{"formula": "Bi2MnTe4", "sg": "R-3m, No. 166", "xc": "HSEsol", "remark": "in its own antiferromagnetic order", "net magnetization [μ_B/atom]": 0.00}